{"formula": "rhombohedral IGZO (ZnInGaO4)", "sg": "R3m", "case": "substitutional Gd on the Zn site", "xc": "HSE06", "shortest Gd–O bond length, q = +1 [Å]": 2.15, "off-center distance of the Gd dopant, charge state +1 [Å]": 0.02}